compound; system; method; remark; change in adsorption energy relative to the clean surface (positive = weaker binding) [eV]
Si(ads) on Ru(0001) predosed with Si to 12.6 atoms per nm²; surface cell area 1.59 nm²; r2SCAN+rVV10//rev-vdW-DF2; "the same calculation in rev-vdW-DF2 missed its lab check on clean surfaces; the layer has a lower arrangement that the search missed; the search may have missed a lower arrangement of the layer; the clean surface's cell may differ in width"; 0.33